| compound | method | S-Cl bond length to the leaving ligand in the reactant [Å] | total Wiberg-Mayer bond index to the leaving ligand | relaxed force constant of the cleaved bond, before cleavage [N/m] | sum of Bader atomic charges over the leaving ligand in the reactant [e] | De to unrelaxed fragments [kJ mol⁻¹] |
|---|---|---|---|---|---|---|
| the gas-phase reaction SOCl2 → SOCl + Cl | PBE0-D3(BJ) | 2.072 | 0.77 | 196 | -0.27 | 225 |